Calculated properties

| Formula | Symmetry | System | Functional | Remark | γ<sub>surf</sub> [J/m2] | experiment |
|---|---|---|---|---|---|---|
| KBaBiUO<sub>7</sub> | No. 40 | (110) slab | DFT (r2SCAN) | - | 0.6 | - |
| Cu<sub>3</sub>ScS<sub>4</sub> | No. 121 | (100) slab | DFT (r2SCAN) | - | 0.4 | - |
| tantalum carbide | No. 194 | (10-11) slab | DFT (r2SCAN) | - | 3.0 | TaC (phase not stated): mean surface energy 1.29 J/m² (1373 K) |
| Al2WN4 | R-3 | (3-1-21) surface | DFT (r2SCAN) | - | 2.0 | - |
| SmNiBC | P4/nmm | (111) surface, no spin | DFT (r2SCAN) | - | 1.5 | - |
| galena (lead sulfide) | - | (100) slab | r²SCAN+rVV10 | - | 0.4 | - |
| Na<sub>2</sub>SnGeI<sub>3</sub>Br<sub>3</sub> | No. 146 | (11-23) slab | r²SCAN+rVV10 | - | 0.2 | - |
| TaMn | No. 221 | (210) slab, ISPIN = 1 | DFT (PBEsol) | - | 3.6 | - |
| HfSnS<sub>3</sub> | No. 62 | (100) slab | r²SCAN+rVV10 | - | 0.3 | - |
| Mn<sub>2</sub>Ni<sub>8</sub>Ga<sub>3</sub>Al<sub>2</sub>Si | No. 99 | (100) slab | DFT (r2SCAN) | - | 1.6 | - |
| potassium lead thorium fluoride (K₃Pb₅ThF₁₇) | P1 | (101̄) surface | DFT (r2SCAN) | may be polar | 0.5 | - |
| Y<sub>2</sub>CS | No. 12 | (11-2) slab | DFT (r2SCAN) | - | 0.8 | - |